Simulation summary

WSi₃O₈ (Immm, orthorhombic) was studied in PET-OMAD-S (machine-learned potential) (remark: doubtful: the cell and its end members may not have kept one structure), where its energy relative to the composition-weighted average of SiO₂ and WO₂ in their P42/mnm forms equals 214.4 meV/atom.
Within WC, W₃SiO₈ (Immm, orthorhombic) (remark: doubtful: it includes the strain energy of another functional's geometry) is found to have an energy relative to the composition-weighted average of SiO₂ and WO₂ in their P42/mnm forms of 70.75 meV/atom.